Calculated properties

compound	symmetry	case	theory	remark	result
β-Ga₂O₃	#12	S–S defect pair (S_O–S_O), charge +1, spin 1/2, on the O site with 3 Ga at a mean 1.91 Å and the O site with 3 Ga at a mean 1.91 Å, about Ci symmetry, nucleus: O with 4 Ga at 1.87 to 2.12 Å, 2.88 Å from the atom with the most spin, mean of 2 alike	PBEsol on HSE06 geometries	this charge is never the stable one	isotropic ¹⁷O hyperfine coupling a -10.7 MHz; axial ¹⁷O hyperfine coupling b (A∥ = a + 2b) -2.93 MHz; quadrupole coupling eQVzz/h of ¹⁷O -1.87 MHz; net spin on the atom (in its Voronoi cell) 0.018 electrons
monoclinic HfO₂	#14	Si–Sc defect pair (Si_Hf–Sc_Hf), charge -2, spin 1/2, about C1 symmetry, nucleus: O with 3 Hf at 2.07 to 2.13 Å, 2.8 Å from the atom with the most spin	PBEsol on HSE06 geometries	-	isotropic ¹⁷O hyperfine coupling a -39.5 MHz; axial ¹⁷O hyperfine coupling b (A∥ = a + 2b) -3.97 MHz; quadrupole coupling eQVzz/h of ¹⁷O 0.77 MHz; net spin on the atom (in its Voronoi cell) 0.049 electrons
θ-Al₂O₃	#12	vacancy–Ga defect pair (Va_Al–Ga_Al), charge -2, spin 1/2, on the Al site with 4 O at a mean 1.77 Å and the Al site with 4 O at a mean 1.77 Å, about C1 symmetry, nucleus: O with 4 Al at 1.80 to 2.04 Å, 2.6 Å from the atom with the most spin	r2SCAN on HSE06 geometries	in a test radical the isotropic part was over 25% off the all-electron value	isotropic ¹⁷O hyperfine coupling a -8.98 MHz; axial ¹⁷O hyperfine coupling b (A∥ = a + 2b) -7.01 MHz
B1 MgO	-	vacancy–Ti defect pair (Va_O–Ti_Mg), charge -1, spin 3/2, about C4v symmetry, nucleus: O with 6 Mg at 2.06 to 2.15 Å, 3.57 Å from the atom with the most spin, mean of 4 alike	r2SCAN on HSE06 geometries	in a test radical the isotropic part was over 25% off the all-electron value	isotropic ¹⁷O hyperfine coupling a -8.78 MHz; axial ¹⁷O hyperfine coupling b (A∥ = a + 2b) -1.12 MHz
ordered Hf₀.₅Zr₀.₅O₂	#7	W–Si defect pair (W_Hf–Si_Hf), polar orthorhombic phase, Hf and Zr in alternate (001) planes, charge +1, spin 1/2, about C1 symmetry, nucleus: O with 1 W at 2.04 Å, 2 Zr at 2.17 to 2.26 Å and 1 Hf at 2.30 Å, 2.04 Å from the atom with the most spin	PBEsol on HSE06 geometries	-	isotropic ¹⁷O hyperfine coupling a 1.35 MHz; axial ¹⁷O hyperfine coupling b (A∥ = a + 2b) -5.08 MHz; quadrupole coupling eQVzz/h of ¹⁷O -1.76 MHz; net spin on the atom (in its Voronoi cell) 0.045 electrons
A-La₂O₃	-	Sn substituting for La, charge -2, spin 1/2, about C1 symmetry, nucleus: O with 4 La at 2.34 to 2.58 Å, 3.46 Å from the atom with the most spin	PBEsol on HSE06 geometries	this charge is never the stable one	isotropic ¹⁷O hyperfine coupling a -7.73 MHz; axial ¹⁷O hyperfine coupling b (A∥ = a + 2b) -3.74 MHz; quadrupole coupling eQVzz/h of ¹⁷O -1.21 MHz; net spin on the atom (in its Voronoi cell) 0.053 electrons
monoclinic ZrO₂	#14	C–C defect pair (C_O–C_O), charge -1, spin 1/2, on the O site with 4 Zr at a mean 2.21 Å and the O site with 3 Zr at a mean 2.09 Å, about C1 symmetry, nucleus: O with 3 Zr at 2.06 to 2.13 Å, 4.9 Å from the atom with the most spin	r2SCAN on HSE06 geometries	this charge is never the stable one; in a test radical the isotropic part was over 25% off the all-electron value	isotropic ¹⁷O hyperfine coupling a -6.49 MHz; axial ¹⁷O hyperfine coupling b (A∥ = a + 2b) -0.85 MHz
zircon-type HfSiO₄	-	H–F defect pair (Hᵢ–F_O), charge -1, spin 1/2, about C1 symmetry, nucleus: O with 1 Si at 1.67 Å and 2 Hf at 2.09 to 2.14 Å, 4.73 Å from the atom with the most spin	HSE06	this charge is never the stable one	isotropic ¹⁷O hyperfine coupling a -8.57 MHz; axial ¹⁷O hyperfine coupling b (A∥ = a + 2b) -0.93 MHz; quadrupole coupling eQVzz/h of ¹⁷O 2.59 MHz; field-gradient asymmetry η 0.58; net spin on the atom (in its Voronoi cell) 0.006 electrons; net s spin on the atom (in its PAW sphere) 0.001 electrons
rutile (TiO₂)	-	Os substituting for Ti, charge -1, spin 1/2, about C2h symmetry, nucleus: O with 2 Ti at 1.94 to 1.95 Å and 1 Os at 2.00 Å, 2.0 Å from the atom with the most spin, mean of 2 alike	r2SCAN on HSE06 geometries	in a test radical the isotropic part was over 25% off the all-electron value	isotropic ¹⁷O hyperfine coupling a -3.06 MHz; axial ¹⁷O hyperfine coupling b (A∥ = a + 2b) -5.44 MHz